| crystal | symmetry | experiment | theory | formation energy [eV/atom] |
|---|---|---|---|---|
| Ba2LaO3 | Immm | - | DFT-r2SCAN | -2.87 |
| ThAgAsO | P4/nmm, tetragonal | - | DFT-r2SCAN | -2.05 |
| half-Heusler MgNiBi | - | - | DFT-r2SCAN | -0.21 |
| Ga2OSe2 | R-3m | - | rev-vdW-DF2 | -0.91 |
| LaRhAs | I41md, tetragonal | - | DFT-r2SCAN | -1.29 |
| Zr8Ge8Sb3AsTe4 | Pm, monoclinic | - | DFT-r2SCAN | -0.78 |
| W2C (ditungsten carbide) | P-31m, trigonal | W2C (hexagonal): formation enthalpy -26.4 kJ/mol (298 K) | DFT-r2SCAN | 0.03 |
| Cd31CmSbTe23S8 | Cm, monoclinic | - | r2SCAN+rVV10 | -0.58 |
| Ba16LaCu7TaTe7O48 | Cmmm, orthorhombic | - | r2SCAN+U | -2.25 |
| LiAgTe | F-43m, cubic | - | HSEsol | -0.67 |
| C54 titanium digermanide | Fddd, orthorhombic | - | r2SCAN+rVV10 | -0.43 |
| Co2GaSb | P21, monoclinic | - | r2SCAN+rVV10 | 0.07 |